{"formula": "MgAg2GeS4", "sg": "I-4", "case": "Ga substituting for Ge, 1 in 5", "xc": "HSE06", "theoretical largest gap near E_F [eV]": 2.353, "theoretical gap between the highest occupied and lowest unoccupied levels [eV]": 0.000}